With r2SCAN+rVV10, we obtain for Cs₃Sr₂Br₅Cl₂ (I4/mmm) a field gradient Vzz (Sr) of -2.31 ×10²¹ V/m², a field gradient's asymmetry (Sr) of 0.00, a quadrupole coupling size (Sr) of 17.0 MHz, a highest NQR line (Sr) of 2.84 MHz, a field gradient Vzz (Cl) of 0.195 ×10²¹ V/m² and a field gradient's asymmetry (Cl) of 0.00.